Computed values

freestanding (100) film of orthorhombic TiO2 (brookite, space group Pbca) with a thickness of 6 cation layers, clean surfaces, biaxial strain ε = -2%, indices of the 9.2 × 5.4 × 5.1 Å bulk cell
functional: r2SCAN+rVV10
remark: not checked against measurements
surface energy (mean of both faces, relative to the equally strained crystal): 1.53 J/m²
absolute difference in E_vac between the top and bottom surfaces: 0.00 eV

a free-standing (111) film of 8 cation layers cut from monoclinic (P21/c) Hf0.5Zr0.5O2, Hf and Zr in alternate planes, bare
functional: PBEsol on r2SCAN+rVV10 geometries
remark: not checked against measurements
surface energy (mean of both faces): 1.34 J/m²
relative energy with the bulk monoclinic (P21/c) phase set to zero: 256.0 meV per cation
absolute difference in E_vac between the top and bottom surfaces: 0.01 eV

unsupported 6-cation-layer HfO2 (100) slab cleaved from the centrosymmetric orthorhombic Pbcn phase, clean surfaces, biaxial strain ε = +3%, indices of the 4.9 × 5.7 × 5.2 Å bulk cell
functional: one-shot HSE06 on r2SCAN+rVV10 orbitals and geometries
remark: not checked against measurements
surface energy (mean of both faces, relative to the equally strained crystal): 1.66 J/m²
energy relative to the unstrained bulk monoclinic (P21/c) phase: 642.5 meV per cation
E_bulk(parent crystal, same strain) − E_bulk(monoclinic P21/c, unstrained): 99.0 meV per cation

unsupported 5-cation-layer ZrO2 (001) slab cleaved from the centrosymmetric orthorhombic Pbcn phase, indexing cell: 5.0 × 5.6 × 5.2 Å, adsorbates: none
functional: HSE06 on r2SCAN+rVV10 geometries
remark: not checked against measurements; the Pbcn crystal isn't quite a minimum
surface energy (mean of both faces): 1.63 J/m²
relative energy with the bulk monoclinic (P21/c) phase set to zero: 687.0 meV per cation
absolute difference in E_vac between the top and bottom surfaces: 1.23 eV